- Nb2CoIr in P4/mmm, tetragonal: r2SCAN meta-GGA length of lattice vector a 2.811 Å, lattice parameter c 3.778 Å, crystallographic density D_x 12.15 g/cm³, average nearest-neighbor distance 2.742 Å, avg. distance from Ir to its 12 NNs 2.765 Å, avg. distance from Co to its 12 NNs 2.765 Å
- B4PAs2Sb in R3m, +0.5% biaxial strain in the (11-20) plane: HSE06 hybrid DFT length of lattice vector a 3.426 Å, lattice parameter c 33.71 Å, crystallographic density D_x 5.042 g/cm³, average nearest-neighbor distance 2.053 Å, d_min(P–first shell) 1.934 Å, maximum first-shell P–neighbour separation r_max 2.076 Å
- Ga4NP2As in Cm: r2SCAN meta-GGA length of lattice vector a 12.30 Å, cell length b 3.734 Å, lattice parameter c 6.463 Å, crystallographic density D_x 4.888 g/cm³, average nearest-neighbor distance 2.174 Å, ∠(a, c) of the conventional cell 100.5 °
- NbRh in P2/m, monoclinic, P = 9 GPa: r2SCAN meta-GGA length of lattice vector a 4.806 Å, cell length b 2.805 Å, lattice parameter c 6.929 Å, crystallographic density D_x 10.76 g/cm³, average nearest-neighbor distance 2.711 Å, d_min(Rh–first shell) 2.703 Å
- CsLiGeF6 in P312, trigonal, (0001) plane strained biaxially by -3%: HSE06 hybrid DFT length of lattice vector a 5.073 Å, lattice parameter c 6.633 Å, crystallographic density D_x 3.667 g/cm³, average nearest-neighbor distance 1.955 Å, d_min(F–first shell) 1.802 Å, maximum first-shell F–neighbour separation r_max 1.802 Å
- chalcopyrite ZnSnP2, -3% strain applied along the [110] axis: r2SCAN meta-GGA length of lattice vector a 5.567 Å, lattice parameter c 11.48 Å, crystallographic density D_x 4.594 g/cm³, average nearest-neighbor distance 2.393 Å, d_min(Zn–first shell) 2.356 Å, maximum first-shell Zn–neighbour separation r_max 2.374 Å; vs experimental value: unstrained ZnSnP2 (chalcopyrite, I-42d): a = 5.651, c = 11.302 Å (ordered, X-ray diffraction), density 4.53 g/cm³ (from lattice constants)
- Ta5Ru in C2/m, -3% uniaxial strain along [010]: r2SCAN meta-GGA length of lattice vector a 10.44 Å, cell length b 3.146 Å, lattice parameter c 6.570 Å, crystallographic density D_x 16.38 g/cm³, average nearest-neighbor distance 2.769 Å, d_min(Ta–first shell) 2.760 Å
- Pt7Sn in Fm-3m, cubic: r2SCAN meta-GGA length of lattice vector a 7.966 Å, crystallographic density D_x 19.50 g/cm³, average nearest-neighbor distance 2.816 Å